DFT results

We ran HSE03 on MnAlIn [Imma] (remark: not the ground state) and found that its energy of mixing from MnAl2 and MnIn2 in the P4/mmm structure is 64.72 meV/atom, its Poisson's ratio (Hill average) is 0.220, its longitudinal speed of sound in a polycrystal is 4.323 km/s, its transverse speed of sound in a polycrystal is 2.589 km/s and its elastic Debye temperature is 308.5 K.